DFT results

NbZr3N4 in Pmmm, at the lattice parameters of HfZr3N4 by HSE06 hybrid DFT => mean density of states in a window of roughly ±0.2 eV centred on EF 0.322 states/eV per atom
MoPt3 in I4/mmm by r2SCAN+rVV10 => mean density of states in a window of roughly ±0.2 eV centred on EF 0.709 states/eV per atom, ⟨vF⟩ 4.636 10⁵ m/s
TaMo4 in R-3m by WC => mean density of states in a window of roughly ±0.2 eV centred on EF 0.499 states/eV per atom
MgV2Se4 in C2/m by rev-vdW-DF2 => mean density of states in a window of roughly ±0.2 eV centred on EF 0.563 states/eV per atom
WZnAl2 in I4/mmm by r2SCAN meta-GGA => mean density of states in a window of roughly ±0.2 eV centred on EF 0.067 states/eV per atom
MgMoAu2 in P4/mmm, at the lattice parameters of MgMoIr2 by HSE06 hybrid DFT => mean density of states in a window of roughly ±0.2 eV centred on EF 0.337 states/eV per atom, ⟨vF⟩ 7.120 10⁵ m/s
Co2AlSi2 in P-3m1 by GGA-PBEsol => mean density of states in a window of roughly ±0.2 eV centred on EF 0.294 states/eV per atom
CaMgAgY in F-43m, uniaxial [110] strain of +2.4% by MS2 => mean density of states in a window of roughly ±0.2 eV centred on EF 0.783 states/eV per atom, ⟨vF⟩ 4.228 10⁵ m/s
ZnNiP in I4/mmm by DFT-LDA => mean density of states in a window of roughly ±0.2 eV centred on EF 0.229 states/eV per atom
W2IrRu in I4/mmm, at the lattice parameters of W2IrCo by DFT-LDA => mean density of states in a window of roughly ±0.2 eV centred on EF 0.700 states/eV per atom, ⟨vF⟩ 6.814 10⁵ m/s
ScCo2Pb in Fm-3m by GGA-PBEsol => mean density of states in a window of roughly ±0.2 eV centred on EF 0.412 states/eV per atom, ⟨vF⟩ 4.153 10⁵ m/s, near-EF spin polarization 65.77 %, Voigt–Reuss–Hill shear modulus 68.57 GPa, Young's modulus (Voigt–Reuss–Hill average) 177.4 GPa, elastic stiffness c11 212.4 GPa
Sc3Ag2Zn in P4/mmm, at the lattice parameters of Sc3Ni2Zn by HSE06 hybrid DFT => mean density of states in a window of roughly ±0.2 eV centred on EF 0.472 states/eV per atom